[MACE-MPA-0 (machine-learned potential)] Ta2O5 [Pmmn], at 10 GPa: H − H(I4/mmm) = -402.6 meV/atom
[SevenNet-0 (machine-learned potential)] Al2Cu [I4/mcm], pressurized to 9 GPa: H − H(I4/mmm) = -26.81 meV/atom
[PET-OMAD-S (machine-learned potential)] SiO2 [P41212], at 6 GPa: H − H(I4/mmm) = -180.3 meV/atom
[r2SCAN] V2S5 [Pbam], at 1.5 GPa (remark: doubtful: it includes the strain energy of another functional's geometry): H − H(I4/mmm) = -151.9 meV/atom